DFT results

Calculations on S on O's site next to Sr on Hf's site in monoclinic HfO2 (P21/c) (charge 0, on the O site with 3 Hf at 2.04 to 2.14 Å, atom: O with 2 Hf at 1.99 to 2.02 Å and 1 Sr at 2.48 Å, 2.5 Å from the defect) with PBEsol ΔSCF on r2SCAN geometries (remark: such values missed their lab check) yield an O 1s BE shift referenced to the same crystallographic site in the pristine host of -0.68 eV and a ΔE_B(O 1s) relative to the perfect-crystal O site average of -0.92 eV.
With r2SCAN ΔSCF on HSE06 geometries, we obtain for an O atom (bonded to 1 H at 0.97 Å, 1 Zn at 2.04 Å and 2 In at 2.27 to 2.36 Å; bonded to the added H; 7.0 Å into the amorphous InGaZnO4 from the interface) at an O vacancy with added 2 H (charge +4; 6.3 Å into the amorphous InGaZnO4 from the interface) in a stack of amorphous Al2O3 on an amorphous InGaZnO4 substrate (remark: atoms' shifts narrowly missed their lab check; one small model of the interface; includes a wider rearrangement of the stack; an unsure alignment; the passivant doesn't stay bonded at the defect) a change in the same atom's O 1s binding energy on introducing the defect of 2.15 eV.
Calculations on an O atom (bonded to H and C; donating an H bond to O) of intact adsorbed acetic acid on hydroxylated hexagonal La2O3(0001), with 10.0 OH per nm² (coverage 0.83 per nm²) with r2SCAN ΔSCF on r2SCAN+rVV10 geometries (remark: its lab check passed, but had no case like this; one of several forms of this termination; the surface is metastable, as it has a lower form; the substrate's O line converged slowly; at best metastable, as a reacted form is lower; a bond of the surface opens; a little less sure, as it converged slowly) yield an O 1s BE shift from the substrate signal of 3.56 eV and a screening component of the substrate-referenced oxygen 1s binding-energy shift of 1.96 eV.
Calculations on an added O atom (bonded to 2 Si at 1.59 to 1.66 Å with an angle of 124°; 0.8 Å into the amorphous SiO2 from the interface) at interstitial O (charge -2; 0.8 Å into the amorphous SiO2 from the interface) in a stack of SiO2 on Si3N4 with r2SCAN ΔSCF on HSE06 geometries (remark: atoms' shifts narrowly missed their lab check; one small model of the interface; atoms move off their sites) yield an O 1s BE shift (reference: mean peak position inside the amorphous SiO2, defect absent) of -2.42 eV.
Calculations on an O atom (neighbours Ga at 1.86 Å (which has 4 O), Ga at 1.89 Å (4 O), In at 2.17 Å (4 O); 2.4 Å from the defect) at an O vacancy (charge 0; the missing O was bonded to 2 In and 1 Ga; nearest metals In at 1.4 Å, In at 2.3 Å, Ga at 2.4 Å, In at 3.1 Å and Zn at 3.2 Å) in amorphous InGaZnO4 (cooled at 3 K/ps) with LAK ΔSCF on r2SCAN geometries (remark: not checked against measurements; a learned potential made the glass) yield a XPS chemical shift ΔE_b of the O 1s level relative to its mean in the defect-free film of 0.34 eV.